r2SCAN run on HfC (P63/mmc), (0001) surface, 4.6 Å film finished: computed minimum direct band gap = 1.283 eV
PBE run on Co2NiCu (C2/m) finished: magnetic moment = 0.94 Bohr magnetons per atom
rev-vdW-DF2 run on C49 TiSi2 (Cmcm) (remark: doubtful: it includes the strain energy of another functional's geometry) finished: ΔHf = -0.55 eV/atom [experimental value: TiSi2 (Fddd): formation enthalpy -42.9 kcal/mol, or -0.62 eV/atom (298 K)]
PBEsol+D3(BJ) run on β-NaFeO2-type lithium selenogallate, Br(Se) (site 1 of 2), 1 in 16 (remark: doubtful: it includes the strain energy of another functional's geometry) finished: substitutional energy = 0.62 eV